First-principles data

Calculations on the gas-phase dissociative electron attachment e⁻ + Ga(MeCp) → Ga⁻ + MeCp with ωB97M-V//ωB97X-D3(BJ) (remark: not checked against measurements; an atom's spin-orbit lowering may be too small) yield a thermodynamic threshold energy at 0 K of 3.32 eV. Calculations on the dissociation of an isolated OsO$_3$F molecule into OsO$_2$F and O⁻ upon capture of a free electron with r2SCAN-D4//ωB97X-D3(BJ) (remark: not checked against measurements) yield a thermodynamic threshold energy at 0 K of 2.83 eV. Calculations on the gas-phase dissociative electron attachment e⁻ + ZnEt(OiPr) → ZnEt⁻ + OiPr with ωB97M-V//ωB97X-D3(BJ) (remark: not checked against measurements) yield a thermodynamic threshold energy at 0 K of 2.97 eV. With B2GP-PLYP-D3(BJ)//ωB97X-D3(BJ), we obtain for electron-impact ion-pair formation from gas-phase Ru(CO) giving CO⁺ + Ru⁻ (remark: not checked against measurements; an atom's spin-orbit lowering may be too small) a thermodynamic threshold energy at 0 K of 15.34 eV. Calculations on the electron-induced cleavage of a free CuCl(OH) molecule into neutral CuCl, the OH⁺ fragment ion and 2 outgoing electrons with CCSD(T)//ωB97X-D3(BJ) (remark: not checked against measurements) yield a thermodynamic threshold energy at 0 K of 15.40 eV. Calculations on the gas-phase ion-pair formation e⁻ + Hf(NMe2)2(OH)2 → Hf(NMe2)2(OH)⁺ + OH⁻ + e⁻ with ωB97M-V//ωB97X-D3(BJ) (remark: not checked against measurements) yield a thermodynamic threshold energy at 0 K of 9.61 eV. Calculations on the gas-phase DEA channel GaCl$_2$(PH$_3$) + e⁻ → GaCl$_2$⁻ + PH$_3$ with CCSD(T)//ωB97X-D3(BJ) (remark: not checked against measurements) yield a thermodynamic threshold energy at 0 K of -2.66 eV. With CCSD(T)//ωB97X-D3(BJ), we obtain for ion-pair dissociation of gaseous TaF into Ta⁺ and F⁻ by electron impact (remark: not checked against measurements; spin-contaminated; an atom's spin-orbit lowering may be too small) a thermodynamic threshold energy at 0 K of 10.29 eV. Calculations on the gas-phase dissociative electron attachment e⁻ + NClBr → NBr + Cl⁻ with ωB97M-V//ωB97X-D3(BJ) (remark: not checked against measurements) yield a thermodynamic threshold energy at 0 K of -1.50 eV. Calculations on the gas-phase ion-pair formation e⁻ + InMe2(NHMe) → InMe2⁻ + NHMe⁺ (rearranged) + e⁻ with ωB97M-V//ωB97X-D3(BJ) (remark: not checked against measurements) yield a thermodynamic threshold energy at 0 K of 7.66 eV. Calculations on the gas-phase ion-pair formation e⁻ + BMe(NH2)2 → B(NH2)2⁺ + CH3⁻ + e⁻ with CCSD(T)//ωB97X-D3(BJ) (remark: not checked against measurements) yield a thermodynamic threshold energy at 0 K of 10.23 eV. With B2GP-PLYP-D3(BJ)//ωB97X-D3(BJ), we obtain for the gas-phase dissociative electron attachment e⁻ + AsH2I → AsH2⁻ + I (remark: not checked against measurements) a thermodynamic threshold energy at 0 K of 0.90 eV. Calculations on the gas-phase dissociative electron attachment e⁻ + YMe → Y + CH3⁻ with PBE0-D3(BJ)//ωB97X-D3(BJ) (remark: not checked against measurements; an atom's spin-orbit lowering may be too small) yield a thermodynamic threshold energy at 0 K of 2.83 eV. With ωB97M-V//ωB97X-D3(BJ), we obtain for the gas-phase ion-pair formation e⁻ + Co(OAc)2 → Co(OAc)⁺ + OAc⁻ + e⁻ (remark: not checked against measurements) a thermodynamic threshold energy at 0 K of 8.95 eV. With B2GP-PLYP-D3(BJ)//ωB97X-D3(BJ), we obtain for the electron-attachment-induced cleavage of vapor-phase SiFClI₂ into neutral SiFI₂ and the atomic chlorine anion (remark: not checked against measurements) a thermodynamic threshold energy at 0 K of 0.95 eV. With r2SCAN-D4//ωB97X-D3(BJ), we obtain for the formation of the GeCl$_2$(NiPr$_2$)⁺/Cl⁻ ion pair in electron collisions with free GeCl$_3$(NiPr$_2$) molecules (remark: not checked against measurements) a thermodynamic threshold energy at 0 K of 7.22 eV.